Simulation summary

single gas-phase pair of neutral O and Zn atoms, lowest-energy state found, classical scattering from the repulsive branch, O incident on Zn at rest, as a function of laboratory energy
functional: scalar-relativistic r2SCAN
remark: not checked against measurements
nuclear contribution to the stopping cross section at 124 eV: 87.6 eV Å²
nuclear contribution to the stopping cross section at 373 eV: 150 eV Å²
nuclear contribution to the stopping cross section at 1245 eV: 243 eV Å²
nuclear contribution to the stopping cross section at 3734 eV: 329 eV Å²

single gas-phase pair of neutral Nb and Lu atoms, lowest-energy state found, classical scattering from the repulsive branch, Lu incident on Nb at rest, as a function of laboratory energy
functional: scalar-relativistic r2SCAN
remark: not checked against measurements
nuclear contribution to the stopping cross section at 288 eV: 622 eV Å²
nuclear contribution to the stopping cross section at 865 eV: 1230 eV Å²
nuclear contribution to the stopping cross section at 2883 eV: 2400 eV Å²
nuclear contribution to the stopping cross section at 8650 eV: 4040 eV Å²

an isolated pair of neutral F and Ru atoms, lowest electronic state found, classical scattering by the repulsive part of the potential, Ru striking F at rest, by laboratory energy
functional: scalar-relativistic r2SCAN
remark: not checked against measurements
nuclear contribution to the stopping cross section at 632 eV: 457 eV Å²
nuclear contribution to the stopping cross section at 1896 eV: 829 eV Å²
nuclear contribution to the stopping cross section at 6320 eV: 1450 eV Å²
nuclear contribution to the stopping cross section at 18960 eV: 2010 eV Å²

single gas-phase pair of neutral Hf and Pb atoms, lowest-energy state found, classical scattering from the repulsive branch, Pb incident on Hf at rest, as a function of laboratory energy
functional: scalar-relativistic r2SCAN
remark: not checked against measurements
nuclear contribution to the stopping cross section at 216 eV: 638 eV Å²
nuclear contribution to the stopping cross section at 648 eV: 1240 eV Å²
nuclear contribution to the stopping cross section at 2161 eV: 2430 eV Å²
nuclear contribution to the stopping cross section at 6483 eV: 4260 eV Å²

single gas-phase pair of neutral Co and Ta atoms, lowest-energy state found, classical scattering from the repulsive branch, Ta incident on Co at rest, as a function of laboratory energy
functional: scalar-relativistic r2SCAN
remark: not checked against measurements
nuclear contribution to the stopping cross section at 407 eV: 580 eV Å²
nuclear contribution to the stopping cross section at 1221 eV: 1170 eV Å²
nuclear contribution to the stopping cross section at 4070 eV: 2310 eV Å²
nuclear contribution to the stopping cross section at 12211 eV: 3890 eV Å²